Computed values

SnS-type PbSnSeTe monolayer with Sn and Se on top and Pb and Te on the bottom, uniform polarization reversal at fixed lattice, s is the path length over all atoms by r2SCAN+rVV10 (remark: not checked against measurements) -> E(s = 0.11 Å) − E_initial 9.4 meV per 4-atom cell, E(s = 0.29 Å) − E_initial 47.7 meV per 4-atom cell, E(s = 0.42 Å) − E_initial 66.8 meV per 4-atom cell, E(s = 0.56 Å) − E_initial 72.3 meV per 4-atom cell, E(s = 0.68 Å) − E_initial 68.1 meV per 4-atom cell, E(s = 0.8 Å) − E_initial 51.9 meV per 4-atom cell